Computed values

MgGeAs2(001) deposited on ZnSnAs2(100) by r2SCAN+rVV10 with HSE06 band edges (remark: not checked against measurements) → valence band offset E_v(MgGeAs2) − E_v(ZnSnAs2) -0.27 eV, conduction band offset E_c(MgGeAs2) − E_c(ZnSnAs2) 0.60 eV
R-3 ZnPdF6(01-12) on F-43m BN(110) by r2SCAN+rVV10 with HSE06 band edges → valence band offset E_v(ZnPdF6) − E_v(BN) -2.01 eV, conduction band offset E_c(ZnPdF6) − E_c(BN) -3.90 eV
LiTl(110)/Hf2N2S(01-11) by r2SCAN+rVV10 → shortest interfacial contact distance 2.00 angstrom, interface dipole -0.60 eV
Nb3Te(100)/Sr3P4(010) by r2SCAN+rVV10 → shortest interfacial contact distance 2.44 angstrom, interface dipole 1.13 eV
Fe(100)/SiS2(010) by r2SCAN+rVV10 → shortest interfacial contact distance 2.27 angstrom, interface dipole -1.39 eV
Si/amorphous Nb0.6Hf0.4O2.3 interface by dielectric-dependent PBE0 (remark: a learned potential made the glass; this method failed its lab check) → calculated insulator band gap 5.210 eV
Al0.125Ga0.875N/In0.1875Al0.1875Ga0.625N on ZnO(0001) by HSE06 + spin-orbit coupling (remark: this method failed a lab check: barrier for holes) → valence band offset E_v(Al0.125Ga0.875N) − E_v(In0.1875Al0.1875Ga0.625N) -0.049 eV
CuS2(100)/Sr2Sn(001) by r2SCAN+rVV10 → shortest interfacial contact distance 2.41 angstrom, interface dipole 2.63 eV
Y2S3(10-1)/KMgF3(100) by r2SCAN+rVV10 → W_sep 0.56 J/m2, shortest interfacial contact distance 2.25 angstrom, interface dipole 0.99 eV
single-layer PbI2 contacted by PdBi2 by r2SCAN+rVV10 with HSE06 band edges (remark: this method failed a lab check: a barrier's change between two contacts, against spectra) → hole injection barrier 2.889 eV
Fe3Al2Si4(010)/Bi3Se4(0001) by r2SCAN+rVV10 → W_sep 1.93 J/m2, shortest interfacial contact distance 2.29 angstrom, contact potential difference V_CPD -1.12 eV
Bi(01-12)/SrGeTeO6(11-22) by r2SCAN+rVV10 → shortest interfacial contact distance 2.19 angstrom, interface dipole -1.03 eV
single-layer α-In2Se3 (tetrahedral In down) contacted by CuZn(110) by r2SCAN+rVV10 → unrelaxed W_sep 0.460 J/m2, height of the monolayer above the substrate surface 2.724 angstrom, WF of the contact 4.866 eV, ΔE_vac on adding the sheet 0.766 eV
TiAl(101)/BaF2(110) stack by r2SCAN+rVV10 with HSE06 band edges → electron injection barrier 2.30 eV
a-SiO2/mostly crystalline HfO2 interface with a 75/25 Ge/Dy mixed-oxide layer by r²SCAN (remark: a learned potential made the glass) → V_th shift -0.140 V, added stack thickness Δt 2.674 angstrom, per-cation energy referenced to the corresponding crystalline oxide 0.206 eV
interfacial Pt_Sc in ScSi(010)/Si(001), 1.69×10¹⁴/cm² by HSE (remark: another sort of site lies lower; an idealized interface; the same calculation in r2SCAN failed its lab check) → substitutional impurity energy in the second atomic plane of silicon, referenced to the principal interface site -0.28 eV, site energy w.r.t. the main interface site (substituting for Sc, 1st ScSi atomic layer) 0.00 eV, ΔE (substituting for Sc in bulk ScSi, relative to the main interface site) 0.91 eV